Simulation summary

In8SbPAs6 (space group Cm) by optB88-vdW → energy of mixing from In4PAs3 and In4SbAs3 in the Cm structure 4.622 meV/atom